Calculated properties

Crystal  Space group  System  Functional  Remark  Result
Ga₃CoEr₂  P6₃/mmc, hexagonal  (11-21) slab  r2SCAN  -  surface energy σ 1.49 J/m^2
MgAl2Si2  P-3m1  (0001) surface, slab: large  RPBE  -  RPBE-calculated fluorine adsorption energy ΔE_F* -2.10 eV
CuY₄S₃  Cmmm, orthorhombic  -  r2SCAN  -  total magnetic moment per atom 0.00 μB per atom
Ni₄La₃P₄O₂  I4/mmm, tetragonal  point defect Cᵢ  PBEsol  -  binding energy of an extra carbon atom to the host lattice -1.17 eV; ΔV_rel(C_i) 11.0 Å3; change in the cell's net magnetic moment due to a single carbon interstitial 0.00 μB
Rh₂Zr₄N  Fd-3m, cubic  -  RPBE  −2.88 eV on another face  RPBE-calculated oxygen adsorption energy ΔE_O* -3.518 eV
BaAs2O6  C2/c  -  r2SCAN  -  total magnetic moment per atom 0.00 μB per atom
Ga₂Ba₄O₇  P2₁/c, monoclinic  -  HSE06  -  theoretical smallest direct band-gap energy E_g,dir 5.07 eV; theoretical fundamental gap including spin–orbit effects 5.04 eV
In5SnSb3Te  P1  -  the study of doping limits (r2SCAN, against HSE06's band edges)  -  E_CBM − E_pin for n-type doping -0.33 eV; VBM-referenced Fermi energy at the hole-doping limit 0.27 eV; doping limit (lesser of n-type and p-type) -0.33 eV